| Formula | Case | Theory | Remark | E_ads of the molecule (negative = bound) [eV] |
|---|---|---|---|---|
| amorphous SiO2 with 4.1 OH per nm² | MoCl5 adsorbed on a full inhibitor layer of (dimethylamino)trimethylsilane (bound by SiMe3(NMe2) + H* → SiC3H9* + C2H7N; 2.8 per nm²), 1.45 nm² cell | r2SCAN+rVV10 | not checked against measurements; one patch of a glass that a learned potential made; the slab has a lower form | -0.56 |
| a-Si₃N₄ with 4.3 NH₂/nm² and 4.3 NH/nm² | CF3COOH adsorbed, supercell area of 1.16 nm² | r2SCAN+rVV10 | not checked against measurements; one patch of a glass that a learned potential made; the slab has a lower form | -0.96 |